Crystal  Symmetry  Functional  Remark  Result  measured
SrIn2P2  P63/mmc  HSE  -  calculated bandgap 1.02 eV  -
tetragonal MoSi2(101)/hexagonal Hf(0001) interface  -  r2SCAN+rVV10  -  interfacial work of separation 4.36 J/m^2; minimum distance across the interface d_min 2.60 Å; contact potential difference Φ(MoSi2) − Φ(Hf) 0.551 eV  -
rutile-type RuO2(110)/hexagonal MoP(10-10) interface, lattice match 2  -  r2SCAN+rVV10  -  interfacial work of separation 2.74 J/m^2; minimum distance across the interface d_min 1.59 Å; contact potential difference Φ(RuO2) − Φ(MoP) 0.141 eV  -
monoclinic Pt3Si(11-1)/Fe2P-type Pd2Si(11-21) interface  -  r2SCAN+rVV10  -  interfacial work of separation 3.29 J/m^2; minimum distance across the interface d_min 2.34 Å; contact potential difference Φ(Pt3Si) − Φ(Pd2Si) 0.307 eV  -
F-43m InP(110) on Fd-3m Ge(110)  -  r2SCAN+rVV10 with HSE06 band edges  -  valence band offset (InP relative to Ge) -0.915 eV; conduction band offset (InP relative to Ge) -0.204 eV  the interface of Ge with InP: valence band offset 0.64 eV (Ge's edge is the higher, Ge overlayer on f substrate, photoemission), conduction band offset 0.04 eV (in size, (110) face, amorphous Ge overlayer, photoemission)
face-centered cubic Al(100)/tetragonal Ba2CaWO6(110) interface  -  r2SCAN+rVV10  this method failed a lab check: work of separation  interfacial work of separation 1.30 J/m^2  -
tetragonal CuInSe2(110) with a tetragonal AlGaAs2(100) [zincblende (110)] overlayer  -  r2SCAN+rVV10 with HSE06 band edges  -  valence band offset (AlGaAs2 relative to CuInSe2) 0.0549 eV; conduction band offset (AlGaAs2 relative to CuInSe2) 1.06 eV  -
a-Al0.5Sn0.5O1.07N0.46 on GaN  -  r²SCAN  a learned potential made the glass  density of the dielectric 4.87 g/cm³  -